| Formula | Symmetry | System | Theory | Result |
|---|---|---|---|---|
| HfW2Be2C4 | #164 | - | HSE06 | calculated band gap 0.00 eV |
| Ir2TeO6 | #136 | - | r2SCAN | magnetic moment 0.00 μB per atom |
| Al6WO12 | R-3 | - | r2SCAN | formation energy -3.08 eV per atom |
| SrGe5(P2Se6)3 | #7 | - | HSE06 | calculated band gap 2.34 eV |
| CrHfSbO6 | #163 | - | r²SCAN+U | shear modulus 118 GPa; Young's modulus 299 GPa |
| MgMnO3 | R-3 | temperature: 300, grain: 20 | Boltzmann equation in the hybrid HSE06 | mean width of the phonons, as a share of their frequency, at 300 K by the Boltzmann equation in HSE06 0.87 %; share of the lattice thermal conductivity that is tunnelling between modes at 300 K by the Boltzmann equation in HSE06 1.48 % |
| BaSrMgP2(130) slab | #36 | - | r²SCAN+rVV10 | ionization energy 3.37 eV |
| Mg2CdO3 | #164 | - | strained cells' stresses (r²SCAN) | longitudinal modulus, as AMSET was given it 281 GPa |
| CoRuPS | Pmn21 | no spin | r2SCAN | volume 13.2 Å³ per atom |
| KLa2Sc2Ru2As2O5 | #139 | - | linear response in r²SCAN | electron-phonon coupling λ 0.20 |
| MgZnSc3SbS8 | #11 | - | HSE06 | calculated least direct gap 2.16 eV; density 3.27 g/cm³; energy above competing phases 67 meV/atom |
| BaCu2O4 | #69 | temperature: 300 | Boltzmann equation in r²SCAN+U | mean lattice thermal conductivity at 300 K by the Boltzmann equation in r2SCAN+U 13.85 W/(m K); lattice thermal conductivity in r2SCAN+U at 300 K in the worst direction 4.23 W/(m K); ratio of the lattice thermal conductivity in r2SCAN+U at 300 K in the best direction to that in the worst 7.4; mean width of the phonons, as a share of their frequency, in r2SCAN+U at 300 K 1.4 %; share of the lattice thermal conductivity that is tunnelling between modes at 300 K by the Boltzmann equation in r2SCAN+U 2.14 % |
| In3S4 | #166 | - | r2SCAN | formation energy -0.69 eV per atom |
| Si5As2 | #63 | - | r2SCAN | volume 21.9 Å³ per atom |
| HgNb2O6 | Pbcn | - | HSE06 | calculated least direct gap 4.08 eV; calculated band gap with spin-orbit coupling 3.98 eV |
| NaAlSn5 | #4 | - | phonons at Γ and the response to a field (r²SCAN+rVV10) | static permittivity, as AMSET was given it 20.5; polar phonon's effective energy 10 meV |